K2CePuO4 (P2/m) was studied in r2SCAN+U, where its convex hull distance ΔE_hull equals 0.0 meV atom⁻¹ and its density equals 6.18 g cm⁻³.

Within r2SCAN meta-GGA, La2Co2Si2C (C2/m) is found to have a highest spin moment in any atom-centred sphere of 0.55 Bohr magnetons.

ZnGa4Al5 (Pmmm) was studied in r2SCAN meta-GGA, where its Zn-3d N(EF) per eV per Zn atom equals 0.015, its Ga-4s N(EF) per eV per Ga atom equals 0.13, its Ga-4p N(EF) per eV per Ga atom equals 0.24 and its Al-3p N(EF) per eV per Al atom equals 0.24.

Rb2MgZnF6 (P4/mmm) was studied in r2SCAN meta-GGA, where its in-plane (ab) electron effective mass equals 0.56 m_e and its effective electron mass in the c direction equals 0.51 m_e.

Y6AsP2Se3 (C2/m) was studied in r2SCAN meta-GGA, where its 4d orbital population per Y atom (occupied states) equals 2.0, its 4s orbital population per As atom (occupied states) equals 1.5, its EF-referenced center of mass of the occupied As 4s partial DOS equals -11.48 eV, its 4p orbital population per As atom (occupied states) equals 4.0, its EF-referenced center of mass of the occupied As 4p partial DOS equals -3.29 eV and its 3p orbital population per P atom (occupied states) equals 4.0.

Ca4SiI4 (C2/m) was studied in r2SCAN+rVV10, where its calculated Eg equals 0.77 eV.

CaAuIn (P63/mmc) was studied in r2SCAN meta-GGA, where its volume-normalised absorption cross-section of a small spherical particle in water over 400–700 nm equals 29 μm²/μm³ and its volume-normalised absorption cross-section of a small spherical particle in water over 700–1350 nm equals 5.7 μm²/μm³.

Within r2SCAN+rVV10, the 57Fe Mössbauer spectrum of C12H13Fe2NO6S2 (P-1) is found to have a mean isomer shift δ (vs. α-Fe) of -0.21 mm/s.

Within r2SCAN meta-GGA, Li2RuCdH6 (Cm) is found to have an energy spacing of the two uppermost valence bands of 0.31 eV.

Within r2SCAN meta-GGA, SrZnV2O7 (P21/c) is found to have an average volume of strontium atoms by Bader partitioning of 16.3 Å^3, an average volume of zinc atoms by Bader partitioning of 9.9 Å^3, an average volume of vanadium atoms by Bader partitioning of 7.5 Å^3 and an average volume of oxygen atoms by Bader partitioning of 15.2 Å^3.

Within r2SCAN+rVV10, Rb5Au3O2 (Pbam) is found to have a Pugh's ratio B/G of 1.89, a compressional wave velocity of 2.65 km s⁻¹, a transverse elastic wave velocity vt of 1.47 km s⁻¹, an average speed of sound of 1.64 km s⁻¹, a TD of 159 K and a minimal lattice thermal conductivity (k_min) of 0.33 W/m·K.

Au2Ga (P21/m) was studied in r2SCAN meta-GGA, where its plasma frequency ωp equals 6.80 eV, its rms Fermi velocity ⟨v_F²⟩^(1/2) equals 10.5 ×10⁵ m/s, its electrical resistivity times electron MFP equals 11.6 ×10⁻¹⁶ Ω m², its minimum plasma frequency equals 6.50 eV, its largest principal plasma frequency equals 7.16 eV and its ρ0λ along the best axis equals 9.91 ×10⁻¹⁶ Ω m².